Calculated properties

crystal  space group  system  theory  remark  defect formation enthalpy ΔHf [eV]
Y2ScAlN4  I-4  neutral Sc-on-Y antisite (site 1 of 2), 40-atom cell, from the pure elements  DFT (PBEsol)  -  -0.30
Ga8PAs6Sb  Pm  neutral P-on-Ga antisite (site 7 of 8), 32-atom cell, from the pure elements  SCAN+rVV10  doubtful: it includes the strain energy of another functional's geometry  2.33
TaNbSi3C5  P3m1  neutral Ta interstitial, 40-atom cell, from the pure elements  DFT (PBEsol)  -  3.54
Ag3As2O8  P-1  Li_i^0, 26-atom simulation cell, with respect to the elemental phases  PET-OMAD-S (machine-learned potential)  -  -3.63
GaGe2Sb  I-42d  neutral Ge vacancy, 32-atom cell, from the pure elements  DFT (PBEsol)  -  1.18
portlandite CaH2O2  -  V_O^0, 45-atom simulation cell, with respect to the elemental phases  rVV10  -  4.25
Pb7Bi4Se13  P-1  V_Se^0 (site 7 of 7), 48-atom simulation cell, with respect to the elemental phases  r2SCAN+rVV10  doubtful: it includes the strain energy of another functional's geometry  2.06
In3Al2P3Sb2  Cm  V_P^0 (next to 1 Al and 3 In), 30-atom simulation cell, with respect to the elemental phases  SevenNet-0 (machine-learned potential)  -  1.93
Li2CrO2F  P-3m1  O_i^0, 24-atom simulation cell, with respect to the elemental phases  DFT (PBEsol)  not the ground state  2.26
Ga2Al3PAs4  Imm2  Al_As^0 (site 2 of 4), 30-atom simulation cell, with respect to the elemental phases  DFT-LDA  doubtful: it includes the strain energy of another functional's geometry  3.22
MgZn4S3Te2  Cm  V_Te^0 (next to 3 Mg and 1 Zn), 30-atom simulation cell, with respect to the elemental phases  r2SCAN+D3(BJ)-ATM  -  2.19
Ba2CuGe3  Fmmm  Cu_Ge^0 (site 1 of 2), 24-atom simulation cell, with respect to the elemental phases  r2SCAN+SOC  -  1.58
Y8GaAl2  P-1  Ga_Al^0, 33-atom simulation cell, with respect to the elemental phases  PET-OMAD-S (machine-learned potential)  -  -0.56
KNa2Ag3P2  R-3m  neutral K vacancy, 32-atom cell, from the pure elements  vdW-DF3-opt2  doubtful: it includes the strain energy of another functional's geometry  1.98
Mg3Sc2Au2Zn  P-4m2  neutral Sc vacancy, 32-atom cell, from the pure elements  r2SCAN meta-GGA  -  1.03
Pd6S  P-31c  Pd_S^0, supercell size: 42 atoms, chemical potential limit: Pd-rich  SevenNet-l3i5 (machine-learned potential)  -  2.17
Sr2Au4InSi3  P-4m2  V_Au^0 (site 1 of 3), 30-atom simulation cell, with respect to the elemental phases  PET-OMat-S (machine-learned potential)  -  1.11
Y2Pt4NiAl3  P-4m2  V_Al^0 (8-fold site), 30-atom simulation cell, with respect to the elemental phases  r2SCAN meta-GGA  -  2.32
La2ZnPtO6  R-3  V_O^0, 30-atom simulation cell, with respect to the elemental phases  r2SCAN meta-GGA  -  3.00
Ru2IrCuAl4  P4/mmm  Cu_Ru^0 (site 2 of 2), 32-atom simulation cell, with respect to the elemental phases  DFT (PBEsol)  -  1.37
Hf2ZrNbN4  Pmm2  V_N^0 (site 4 of 4), 32-atom simulation cell, with respect to the elemental phases  PET-OMAD-S (machine-learned potential)  -  3.58
La2Y3LuO9  P3m1  V_O^0 (site 8 of 9), 45-atom simulation cell, with respect to the elemental phases  SevenNet-l3i5+D3(BJ) (machine-learned potential)  -  6.97
Ca2Cu4ZnGe3  P-4m2  V_Cu^0 (site 2 of 3), 30-atom simulation cell, with respect to the elemental phases  DFT (PBEsol)  -  0.96
V2Pd9Bi  P4/mmm  Bi_Pd^0 (site 4 of 4), 24-atom simulation cell, with respect to the elemental phases  DFT (PBEsol)  -  1.30